Simulation summary

formula	system	functional	remark	result
V_O defect in amorphous In-Ga oxide, In/Ga = 1/5	N = 180 atoms, sample 4	HSE06 (relaxed in HSE06)	a learned potential made the glass; not checked against measurements; corrected for the glass's own relaxation	minimax barrier for long-range diffusion starting at the lowest-energy site, charge state +2 1.24 eV
oxygen vacancy in amorphous In–Ga–Zn–O (In:Ga:Zn = 1:1:2)	N = 162 atoms, sample 2	r2SCAN meta-GGA	a learned potential made the glass; not checked against measurements	minimax barrier for long-range diffusion starting at the lowest-energy site, charge state +2 1.35 eV
interstitial H in amorphous InGaZnO4 of low density (4.75 g/cm³)	168-atom sample no. 1	r2SCAN meta-GGA	a learned potential made the glass; the activation energy is too high, to judge by measurements	minimax barrier for long-range diffusion starting at the lowest-energy site, charge state +1 1.15 eV
interstitial H in amorphous Ga2O3	180-atom sample no. 8	HSE06 (relaxed in HSE06)	a learned potential made the glass; the activation energy is too high, to judge by measurements	minimax barrier for long-range diffusion starting at the lowest-energy site, charge state +1 1.29 eV
hydrogen interstitial defect in a-In-Zn-O, In/Zn = 1/1	N = 162 atoms, sample 7	HISS	a learned potential made the glass; the activation energy is too high, to judge by measurements	minimax barrier for long-range diffusion starting at the lowest-energy site, charge state +1 1.24 eV
an O vacancy in amorphous In-Zn oxide (In:Zn = 5:1)	174-atom sample no. 5	HSE06 hybrid DFT	a learned potential made the glass; not checked against measurements; corrected for the glass's own relaxation	minimax barrier for long-range diffusion starting at the lowest-energy site, charge state +2 1.11 eV
H_i in a-In-Ga-Zn-O (In:Ga:Zn = 1:3:6)	N = 154 atoms, sample 4	DD-PBE0	a learned potential made the glass; the activation energy is too high, to judge by measurements	minimax barrier for long-range diffusion starting at the lowest-energy site, charge state +1 1.21 eV
hydrogen interstitial defect in a-In-Zn-O, In/Zn = 1/2	N = 156 atoms, sample 4	r2SCAN meta-GGA	a learned potential made the glass; the activation energy is too high, to judge by measurements	minimax barrier for long-range diffusion starting at the lowest-energy site, charge state +1 1.15 eV
interstitial H in amorphous In-Ga-Zn oxide (In:Ga:Zn = 3:2:1)	mean over samples	r2SCAN meta-GGA	a learned potential made the glass; the activation energy is too high, to judge by measurements	minimax barrier for long-range diffusion starting at the lowest-energy site, charge state +1 1.21 eV
H_i in a-In-Ga-Zn-O (In:Ga:Zn = 1:2:1)	N = 171 atoms, sample 6	DD-PBE0	a learned potential made the glass; the activation energy is too high, to judge by measurements	minimax barrier for long-range diffusion starting at the lowest-energy site, charge state +1 1.36 eV
hydrogen interstitial defect in a-In-Ga-O, In/Ga = 1/2	N = 180 atoms, sample 6	HSE06 (relaxed in HSE06)	a learned potential made the glass; the activation energy is too high, to judge by measurements	minimax barrier for long-range diffusion starting at the lowest-energy site, charge state +1 1.25 eV
H_i in a-In-Ga-Zn-O (In:Ga:Zn = 10:1:1)	N = 177 atoms, sample 4	HISS	a learned potential made the glass; the activation energy is too high, to judge by measurements	minimax barrier for long-range diffusion starting at the lowest-energy site, charge state +1 1.60 eV
H_i in a-In-Ga-Zn-O (In:Ga:Zn = 3:1:1)	N = 168 atoms, sample 7	HSE06 (relaxed in HSE06)	a learned potential made the glass; the activation energy is too high, to judge by measurements	minimax barrier for long-range diffusion starting at the lowest-energy site, charge state +1 1.27 eV
H_i in a-In-Ga-Zn-O (In:Ga:Zn = 3:1:2)	N = 168 atoms, sample 2	DD-PBE0	a learned potential made the glass; the activation energy is too high, to judge by measurements; the highest saddle's energy is only estimated	minimax barrier for long-range diffusion starting at the lowest-energy site, charge state +1 1.50 eV
oxygen vacancy in amorphous In–Ga–Zn–O (In:Ga:Zn = 1:4:1)	N = 174 atoms, sample 4	HISS	a learned potential made the glass; not checked against measurements	minimax barrier for long-range diffusion starting at the lowest-energy site, charge state +2 1.49 eV
V_O defect in amorphous In-Ga oxide, In/Ga = 2/1	N = 180 atoms, sample 6	HSE06 hybrid DFT	a learned potential made the glass; not checked against measurements; corrected for the glass's own relaxation	minimax barrier for long-range diffusion starting at the lowest-energy site, charge state +2 1.64 eV
an O vacancy in amorphous In-Ga-Zn oxide (In:Ga:Zn = 4:1:1)	mean over samples	HISS	a learned potential made the glass; not checked against measurements	minimax barrier for long-range diffusion starting at the lowest-energy site, charge state +2 1.64 eV
oxygen vacancy in amorphous In–Ga–Zn–O (In:Ga:Zn = 2:3:1)	N = 174 atoms, sample 7	HSE06 (relaxed in HSE06)	a learned potential made the glass; not checked against measurements; a lower path may be missing	minimax barrier for long-range diffusion starting at the lowest-energy site, charge state +2 1.70 eV